{"formula": "Ir(C2H4)(acac)* → Ir(C2H4)* + acac* on Ir(100)", "case": "acac: acetylacetonate", "xc": "rev-vdW-DF2", "remark": "the saddle is mainly another motion than the bond's breaking", "Ir-O bond length in the transition state (breaking bond) [angstrom]": 2.64, "ν‡ (magnitude of the imaginary frequency, fixed slab) [cm⁻¹]": 74, "net charge on the adsorbate at the saddle point (Bader partitioning) [e]": -0.56, "ZPE correction to Ea,fwd [eV]": -0.01}